Simulation summary

- BaAlSn2 in Cmcm: r2SCAN Ba-site Vzz 0.86 ×10²¹ V/m², electric field gradient asymmetry η at the barium nucleus 0.97, magnitude of CQ(Ba) 4.90 MHz, Ba NQR frequency ν_NQR (highest line) 2.81 MHz, Al-site Vzz 0.66 ×10²¹ V/m², electric field gradient asymmetry η at the aluminum nucleus 0.90
- Zr2NiP in Amm2: r2SCAN Ni-site Vzz 2.92 ×10²¹ V/m², electric field gradient asymmetry η at the nickel nucleus 0.75, magnitude of CQ(Ni) 11.4 MHz, Ni NQR frequency ν_NQR (highest line) 6.23 MHz, P-site Vzz -1.20 ×10²¹ V/m², electric field gradient asymmetry η at the phosphorus nucleus 0.94
- tetragonal CaSe₂ in I4/mcm, #140: r2SCAN Ca-site Vzz 0.077 ×10²¹ V/m², electric field gradient asymmetry η at the calcium nucleus 0.00, magnitude of CQ(Ca) 0.076 MHz, Ca NQR frequency ν_NQR (highest line) 0.016 MHz, Se-site Vzz 55.7 ×10²¹ V/m², electric field gradient asymmetry η at the selenium nucleus 0.08
- monoclinic PuMnBaSe₄ in P2₁/m, #11: r2SCAN+rVV10 Ba-site Vzz 5.20 ×10²¹ V/m², electric field gradient asymmetry η at the barium nucleus 0.10, magnitude of CQ(Ba) 29.7 MHz, Ba NQR frequency ν_NQR (highest line) 14.9 MHz, Mn-site Vzz 5.75 ×10²¹ V/m², electric field gradient asymmetry η at the manganese nucleus 0.22